First-principles data

According to TASK on r²SCAN geometries, InP (F-43m) with Te replacing 3.7% of the P atoms (7.3×10²⁰ cm⁻³) (periodically repeated neutral impurity, at the pure host's r2SCAN+rVV10 lattice constants, SOC not included) (remark: not checked against measurements) has a shift of the valence band edge on doping (aligned at the host's cores) of -0.048 eV, a spectral weight kept by the valence band edge of 99 %, a share of the valence band edge on Te of 3.1 %, a shift of the conduction band edge on doping (aligned at the host's cores) of -0.051 eV, a spectral weight kept by the conduction band edge of 97 % and a share of the conduction band edge on Te of 0.8 %.
At the TASK on r²SCAN geometries level, 3C-SiC (F-43m) with P on 1.56% of the Si sites (7.6×10²⁰ cm⁻³) (periodic array of neutral dopants, at the undoped r2SCAN lattice, no spin-orbit coupling) (remark: not checked against measurements) shows a shift of the valence band edge on doping (aligned at the host's cores) of -0.023 eV, a spectral weight kept by the valence band edge of 98 %, a share of the valence band edge on P of 0.3 %, a shift of the conduction band edge on doping (aligned at the host's cores) of -0.054 eV, a spectral weight kept by the conduction band edge of 99 % and a share of the conduction band edge on P of 2.5 %.
At the HSE06 on r²SCAN geometries level, GaAs:O (F-43m, [O] = 1.4×10²¹ cm⁻³, 6.25% of the As sublattice) (periodic dopants in charge state q = 0, undoped lattice parameters from r2SCAN, w/o SOC) (remark: not checked against measurements; its carriers are neither clearly free nor bound) shows a shift of the valence band edge on doping (aligned at the host's cores) of -0.154 eV, a spectral weight kept by the valence band edge of 85 % and a share of the valence band edge on O of 1.9 %.
At the DFT (r2SCAN) level, GaAs (F-43m) with S replacing 1.56% of the As atoms (3.4×10²⁰ cm⁻³) (periodic dopants in charge state q = 0, undoped lattice parameters from r2SCAN, w/o SOC) (remark: not checked against measurements) shows a shift of the valence band edge on doping (aligned at the host's cores) of -0.036 eV, a spectral weight kept by the valence band edge of 98 %, a share of the valence band edge on S of 0.5 %, a shift of the conduction band edge on doping (aligned at the host's cores) of -0.100 eV, a spectral weight kept by the conduction band edge of 89 % and a share of the conduction band edge on S of 2.2 %.
According to LAK on r²SCAN geometries, β-Ga2O3 (C2/m) with Ce on 4.17% of the Ga sites (1.6×10²¹ cm⁻³) (periodic array of neutral dopants, site beside 6 O, at the undoped r2SCAN lattice, site symmetry m, no spin-orbit coupling) (remark: not checked against measurements; dopant states pin the Fermi level, so the carrier count is an estimate) has a shift of the valence band edge on doping (aligned at the host's cores) of -0.028 eV, a spectral weight kept by the valence band edge of 82 %, a share of the valence band edge on Ce of 0.7 %, a spin splitting of the valence band edge (minority minus majority) of 0.002 eV, a shift of the conduction band edge on doping (aligned at the host's cores) of 0.161 eV and a spectral weight kept by the conduction band edge of 89 %.
According to LAK on r²SCAN geometries, InAs (F-43m) with Ge on 3.12% of the As sites (5.6×10²⁰ cm⁻³) (periodic array of neutral dopants, at the undoped r2SCAN+rVV10 lattice, no spin-orbit coupling) (remark: not checked against measurements) has a shift of the valence band edge on doping (aligned at the host's cores) of 0.122 eV, a spectral weight kept by the valence band edge of 92 %, a share of the valence band edge on Ge of 7.1 %, a shift of the conduction band edge on doping (aligned at the host's cores) of 0.075 eV, a spectral weight kept by the conduction band edge of 99 % and a share of the conduction band edge on Ge of 1.4 %.